DFT results

| Compound | Symmetry | Functional | Result | experimental value |
|---|---|---|---|---|
| CeCoO4 | I4_1/a, tetragonal | r²SCAN+U | ρ 5.95 g cm⁻³; ΔE vs. competing phases 243 meV/atom | - |
| Fe6Rh7Ga | R-3, rhombohedral | r2SCAN meta-GGA | ρ 9.95 g cm⁻³; ΔE vs. competing phases 7 meV/atom; cohesive energy 5.24 eV per atom; total density of states (TDOS) at EF 0.78 per eV per atom | - |
| Li4MgZn2S5 | P-4m2 | r2SCAN meta-GGA | ρ 2.66 g cm⁻³; cohesive energy 3.48 eV per atom | - |
| LiInO2 | C2/m, monoclinic | r2SCAN meta-GGA | ρ 5.87 g cm⁻³; ΔE vs. competing phases 8 meV/atom; cohesive energy 4.36 eV per atom | - |
| CaPaSb2 | P4/mmm, tetragonal | r2SCAN meta-GGA | ρ 6.88 g cm⁻³; ΔE vs. competing phases 33 meV/atom; cohesive energy 4.31 eV per atom; total density of states (TDOS) at EF 0.18 per eV per atom | - |
| BaZnSe2 | I-42d, tetragonal | r2SCAN meta-GGA | ρ 5.31 g cm⁻³; cohesive energy 3.66 eV per atom | - |
| Cu2ThTe3 | Cmcm, orthorhombic | r²SCAN+rVV10 | ρ 7.95 g cm⁻³; ΔE vs. competing phases 43 meV/atom; cohesive energy 4.41 eV per atom; total density of states (TDOS) at EF 0.06 per eV per atom | - |
| Bi2O3 | Fd-3m, cubic | r²SCAN+rVV10 | ρ 8.83 g cm⁻³; ΔE vs. competing phases 50 meV/atom; cohesive energy 3.99 eV per atom | Bi2O3 (P21/c): cohesive energy 3.61 eV per atom (heats of formation); Bi2O3 (α (bismite), P21/c): density 9.371 g/cm³ (X-ray) |
| SrHfPd2 | P4/mmm, tetragonal | r2SCAN meta-GGA | ρ 9.17 g cm⁻³; cohesive energy 4.71 eV per atom; total density of states (TDOS) at EF 0.543 per eV per atom | - |
| KAu | P213 | r2SCAN meta-GGA | ρ 6.22 g cm⁻³; ΔE vs. competing phases 99 meV/atom; cohesive energy 2.37 eV per atom | - |
| AgCu3Al4O8 | R-3m, rhombohedral | r2SCAN meta-GGA | ρ 5.45 g cm⁻³; ΔE vs. competing phases 26 meV/atom; cohesive energy 5.48 eV per atom | - |
| BaCa7Mn15BeP16 | P3m1, trigonal | r2SCAN meta-GGA | ρ 3.67 g cm⁻³; ΔE vs. competing phases 36 meV/atom | - |
| ScZrMo4 | F-43m, cubic | r2SCAN meta-GGA | ρ 7.93 g cm⁻³; ΔE vs. competing phases 3 meV/atom; cohesive energy 5.42 eV per atom; total density of states (TDOS) at EF 0.73 per eV per atom | - |
| LiSrAs | P6_3/mmc, hexagonal | r²SCAN+rVV10 | ρ 4.00 g cm⁻³; ΔE vs. competing phases -68 meV/atom; cohesive energy 3.42 eV per atom | - |
| PbO2 | Pm, monoclinic | r2SCAN meta-GGA | ρ 8.27 g cm⁻³; ΔE vs. competing phases 78 meV/atom; cohesive energy 3.72 eV per atom; total density of states (TDOS) at EF 0.08 per eV per atom | PbO2 (plattnerite, P42/mnm): density 9.42 g/cm³ (natural mineral); PbO2 (tetragonal, P42/mnm): cohesive energy 3.3235 eV per atom (0 K) |
| Ga4Sb3As | C2, monoclinic | r²SCAN+rVV10 | ρ 5.56 g cm⁻³; ΔE vs. competing phases 12 meV/atom; cohesive energy 3.19 eV per atom | - |
| RbSc3Ti3N7 | R3m, rhombohedral | r2SCAN meta-GGA | ρ 4.78 g cm⁻³; ΔE vs. competing phases 13 meV/atom; cohesive energy 6.10 eV per atom; total density of states (TDOS) at EF 0.10 per eV per atom | - |
| WCoNi2 | I4/mmm | r2SCAN meta-GGA | ρ 12.91 g cm⁻³; ΔE vs. competing phases 78 meV/atom; cohesive energy 5.47 eV per atom; total density of states (TDOS) at EF 0.68 per eV per atom | - |
| 2H-WTe2 | - | r²SCAN+rVV10 | ρ 9.46 g cm⁻³; ΔE vs. competing phases 30 meV/atom; cohesive energy 4.55 eV per atom | WTe2 (Pmn21): density 9.43 g/cm³ |
| ScAu2Al | Fm-3m, cubic | r2SCAN meta-GGA | ρ 11.01 g cm⁻³; cohesive energy 4.35 eV per atom; total density of states (TDOS) at EF 0.44 per eV per atom | - |
| AuCrS2 | R-3m, rhombohedral | r²SCAN+rVV10 | ρ 6.86 g cm⁻³; ΔE vs. competing phases -60 meV/atom; cohesive energy 4.17 eV per atom | - |
| BaSe2 | C2/c, monoclinic | r²SCAN+rVV10 | ρ 4.96 g cm⁻³; ΔE vs. competing phases 11 meV/atom; cohesive energy 4.18 eV per atom | density 4.94 g/cm³ (ThC2 type, X-ray diffraction) |
| Mg3AsN | P6_3/mmc, hexagonal | r2SCAN meta-GGA | ρ 3.54 g cm⁻³; ΔE vs. competing phases 45 meV/atom; cohesive energy 3.41 eV per atom | - |
| Ce6InO12 | P-3m1 | r2SCAN meta-GGA | ρ 6.91 g cm⁻³; ΔE vs. competing phases 84 meV/atom; cohesive energy 6.61 eV per atom; total density of states (TDOS) at EF 0.62 per eV per atom | - |